{"formula": "SiBr3I···AlBrI2 product complex formed by gas-phase ligand exchange between SiBr4 and AlI3", "case": "calculated as a singlet", "xc": "ωB97X-D3(BJ)", "Si-Br distance (bond that the reaction breaks) [Å]": 4.02, "Si-Br Mayer bond order (bond that the reaction breaks)": 0.00, "Al-I distance (bond that the reaction breaks) [Å]": 2.77, "Al-I Mayer bond order (bond that the reaction breaks)": 0.48, "Si-I distance (bond that the reaction forms) [Å]": 2.45, "Si-I Mayer bond order (bond that the reaction forms)": 1.05}